Task: estimate the DFT-HSE06 result for interstitial Cu (Cu(i)) in 3C-carborundum (F-43m) (remark: a lower state may be missing; this method missed its lab check).
Answer: most positive stable charge 1 e and lower limit of the stable charge states 0.00 e

Task: estimate the DFT-r2SCAN result for polar Pca2₁ orthorhombic Hf0.5Zr0.5O2 (film orientation (101), biaxial strain +2%, alloy model: one Hf16Zr16O64 SQS, domain state: single, tensor axes: 1 = long axis, 3 = P direction from the fluorite reference) (remark: not checked against measurements).
Answer: elastic constant C11 291 GPa, elastic constant C22 392 GPa, elastic constant C33 382 GPa, elastic constant C23 115 GPa, elastic constant C13 76 GPa and elastic constant C12 93 GPa

Task: estimate the r2SCAN-D4//ωB97X-D3(BJ) result for the gas-phase dissociative electron attachment e⁻ + SiCl2(OEt) → SiCl2 + OEt⁻ (remark: not checked against measurements).
Answer: thermochemical threshold E_th(0 K) 1.61 eV

Task: estimate the rev-vdW-DF2 result for the band of the skeletal bend at N bonded to two C and two Hf (mixed with the rock of CH3 bonded to N; the higher in wavenumber of 2 such; one mode per cell) at the reacting site after the step SiMe3(NMe2) → SiMe3* + NMe2* on bare monoclinic HfO2(-111) (1.3 nm² cell) (remark: not checked against measurements; the product may have lower forms).
Answer: surface-normal component of the infrared intensity per cell 2.7 km/mol

Q: What does r2SCAN+rVV10 give for RuCp2 adsorbed on bare β-Ga2O3(010) (coverage 0.73 per nm², intact) (remark: the surface is metastable, as it has a lower form)?
A: The deformation energy of the surface is 0.72 eV, the molecular deformation energy on adsorption is 0.42 eV, the interaction energy of the strained adsorbate and surface in the distortion/interaction analysis is -2.40 eV and the E_ads,nl (nonlocal dispersion part of the adsorption energy) is -0.60 eV.

Task: estimate the rev-vdW-DF2 result for Mo(110) with adsorbed CC(C)O (remark: this method missed its lab check; some starts fell apart, so it may be short-lived).
Answer: E_form (ref. CH4(g), H2O(g), H2(g)) 3.51 eV

Q: What does HSE06 on r2SCAN geometries give for an O atom (bonded to 2 In and 1 Ga; 3.07 Å from the defect) at an O vacancy (charge +2; the missing O was bonded to 1 In, 2 Ga and 1 Zn; nearest metals Ga at 2.2 Å, Ga at 2.2 Å, In at 2.3 Å, Zn at 2.7 Å and In at 3.3 Å) in InGaZnO4 with an amorphous structure (remark: such values missed their lab check; a learned potential made the glass)?
A: The ¹⁷O quadrupole coupling constant (C_Q) is 2.97 MHz.

Q: What does transition-state theory on ωB97M-V//r2SCAN+rVV10 give for the reaction OH* + Hacac → acac* + H2O (Hacac = acetylacetone (enol)) on a-TiO2 with an OH site density of 4.1 sites/nm² (1.46 nm² slab cell, gas phase at 10 Pa) (remark: r2SCAN+rVV10 missed its lab check on sticking probabilities; one patch of a glass that a learned potential made; with estimated vibrations)?
A: The k_B T² d ln k/dT for the reaction from the adsorbed state at 250 °C is 0.07 eV, the log k (base 10, k in s⁻¹) for the surface reaction from the adsorbed state at 250 °C is 12.2, the common logarithm of the rate coefficient for the reverse process (per second) at 250 °C is 12.0 and the log10 of the reactive sticking probability at 250 °C is -2.2.

Task: estimate the RPBE//rev-vdW-DF2 result for Ni(CH3C(O)CC(CH3)O)(acac) adsorbed on Al/Ni-terminated NiAl(110) (acac: acetylacetonate) (remark: the same calculation in rev-vdW-DF2 missed its lab check).
Answer: formation energy (reference phases: Ni(s), CH4(g), H2O(g), H2(g)) 12.85 eV

Task: estimate the harmonic transition-state theory on rev-vdW-DF2 result for O2_ad → 2 O_ad on Rh(211) (remark: this method missed its lab check on barriers; it probably has a faster way to split).
Answer: log₁₀ of the forward rate constant k_f (s⁻¹) at 200 °C 10.8, log₁₀ of the forward rate constant k_f (s⁻¹) at 300 °C 11.2, log₁₀ of the forward rate constant k_f (s⁻¹) at 400 °C 11.5, log10 k_b (s⁻¹ per site, unit coverages) at 300 °C -10.3 and reactive sticking coefficient at 300 °C (log10) 0.0

Task: estimate the LDA on r2SCAN+rVV10 geometries result for a substrate-free ZrO2 film 6 cation layers thick, cut parallel to the (001) plane of the tetragonal P42/nmc crystal (indexed in a 3.6 × 3.6 × 5.2 Å basis, double-sided HCl adsorption, 2 per side per 26 Å² cell) (remark: not checked against measurements).
Answer: surface energy σ (mean of both faces, relative to the crystal and free HCl at 0 K) -0.49 J/m², formation energy relative to monoclinic P21/c bulk and gas-phase HCl at 0 K -76.5 meV per cation, bulk energy difference ΔE, parent phase minus monoclinic (P21/c) phase 54.7 meV per cation and E_ads per HCl on the clean slab (negative if exothermic) -1.736 eV

Q: What does optB88-vdW//rev-vdW-DF2 give for the (10-12) surface of Ni2Al3 (P-3m1) (outer planes as cut: AlNi/Al/AlNi/AlNi at depths of 0.0/0.7/1.5/2.0 Å, axes: 4.0 × 4.0 × 4.9 Å) (remark: not checked against measurements)?
A: The surface energy σ is 2.20 J/m².

Task: estimate the DFT-HSE06 result for Nb on Hf's site in a stack of monoclinic HfO2(001) between Ti3AlC(001) electrodes (2.2 Å from the electrode's outer plane at interface 1, at a site bonded to 6 O, 7.5×10¹³ per cm²) (remark: one site in one model; run without spin; a hybrid's energy for a metal is a doubtful reference; not checked against measurements).
Answer: formation energy at the electrode's Fermi level (against bcc Nb and hcp Hf) 2.38 eV

Q: What does rev-vdW-DF2 give for the reaction Ir(EtCp)(chd)(g) + 13 NH3(g) → Ir(s) + 13 HCN(g) + 43/2 H2(g) (chd: 1,3-cyclohexadiene) (remark: this method missed its lab check, putting depositions too far uphill)?
A: The ΔE_elec of reaction is 27.55 eV, the Gibbs free energy of reaction at 200 °C and 1 bar partial pressure of each gas is 9.31 eV, the Gibbs free energy of reaction at 300 °C and 1 bar partial pressure of each gas is 6.55 eV and the Gibbs free energy of reaction at 400 °C and 1 bar partial pressure of each gas is 3.73 eV.

Task: estimate the rev-vdW-DF2 result for the MoOCl4 adsorbate on the Si termination of hexagonal MoSi2(10-11).
Answer: shortest Mo–Si bond length between adsorbate and surface 2.52 angstrom, shortest Mo-Mo bond length at the adsorbate/surface interface 2.97 angstrom, shortest Cl–Si bond length between adsorbate and surface 2.18 angstrom, shortest O–Si bond length between adsorbate and surface 1.72 angstrom, shortest O–Mo bond length between adsorbate and surface 2.13 angstrom and maximum Mo-Cl bond length within the adsorbate 2.64 angstrom

Task: estimate the TASK on r2SCAN geometries result for R3m InGaZnO4 with 25% of the Zn atoms replaced by Y (3.1×10²¹ cm⁻³) (gallium and zinc occupying different crystal layers, neutral dopant superlattice, r2SCAN cell parameters of the undoped host, SOC excluded) (remark: not checked against measurements).
Answer: E_F − E_CBM of the pure host at equal electron concentration with a homogeneous compensating background charge 1.933 eV

Task: estimate the DFT-r2SCAN result for one O atom captured by the N monovacancy in Ti2N (dititanium nitride) (P42/mnm) (O adjacent to 6 Ti) (remark: not checked against measurements).
Answer: interstitial O–vacancy binding energy without zero-point correction (positive = attractive) 1.69 eV and binding energy E_b between the vacancy and the O interstitial (zero-point vibrations included, positive if binding is favourable) 1.68 eV

Task: estimate the rev-vdW-DF2 result for the reaction TiCl4* + AlI2* → AlClI2* + TiCl3* on the Al-terminated Al3Ti(110) surface (remark: the saddle has no imaginary mode on a rigid slab; the program warned about an electronic state).
Answer: stretched Ti-Cl bond length in the TS geometry (bond breaking) 3.64 angstrom, Cl–Al distance in the transition state, forming bond 2.28 angstrom, net QTAIM charge on the adsorbate in the transition state -2.15 e and ZPE correction to E_a,fwd -0.02 eV

Q: What does r2SCAN+rVV10 give for the reaction O-HfCl(OH)2* + H2O → O-Hf(OH)3* + HCl (co-reactant's ligand exchange; following O-H* + HfCl4 → O-HfCl3* + HCl and then O-HfCl3* + H2O → O-HfCl2(OH)* + HCl and then O-HfCl2(OH)* + H2O → O-HfCl(OH)2* + HCl; the grafted Hf is bonded to one O and one OH of the surface) on hydroxylated (101) surface of α-cristobalite SiO2, 4.9 OH nm⁻², all single silanols (A = 1.63 nm² per surface cell) (remark: the saddle may be that of another motion)?
A: The zero-point energy correction to the activation energy from the adsorbed state is -0.14 eV and the ΔZPE of the transition state relative to the separated reactants is -0.04 eV.

Q: What does rev-vdW-DF2 on r2SCAN+rVV10 geometries give for single-atom Sr on a suspended graphene monolayer with a 21.8° misorientation tilt grain boundary built from pentagons and heptagons (remark: the same calculation in r2SCAN+rVV10 missed its lab check)?
A: The binding strength at the deepest site, measured from the isolated atom (positive if bound) is 1.60 eV, the transition-state energy for penetration relative to the free atom is 9.44 eV, the energy of the lowest-energy site referenced to the adatom on the pristine sheet is -0.67 eV and the energy difference between the penetration transition state and an adatom on the pristine sheet, positive if the transition state is higher is 10.37 eV.

Q: What does DFT-r2SCAN give for S substituting for Si at the coincidence interface of tetragonal MoSi2(110) with Ru(0001) (substituting on the most open Si site, one solute atom per 1.24 nm², matched at 7:19 surface cells, rotated by 4.2°, Ru strained by 1.6% and 1.3%) (remark: not checked against measurements; an idealized interface, with no sites tried inside the Ru)?
A: The energy change on moving the solute from a substitutional site in bulk MoSi2 to the segregation site is -0.71 eV.

Q: What does r2SCAN+rVV10 give for polar orthorhombic (Pca21) ZrO2 with Ca on 3.12% of the cation sites and Mo on 3.12% of the cation sites (zero external stress, single Zr30CaMoO64 SQS cell, concerted ferroelectric switching via tetragonal geometry)?
A: The anion switching displacement relative to the cations (mean) is 0.567 angstrom and the Z* of an anion averaged over its travel is -1.97 e.

Task: estimate the ωB97M-V//ωB97X-D3(BJ) result for gaseous IrF(CO) (name: carbonylfluoroiridium).
Answer: Ir(6s) character of the attached electron's orbital at the anion's equilibrium geometry 53 %, Ir(5d) character of the attached electron's orbital at the anion's equilibrium geometry 43 % and RMS radius of the excess-electron orbital in the relaxed anion 1.6 angstrom

Task: estimate the ωB97M-V//ωB97X-D3(BJ) result for gaseous RuO2(NH2O)(OH).
Answer: 2S + 1 of the lowest-energy spin state 1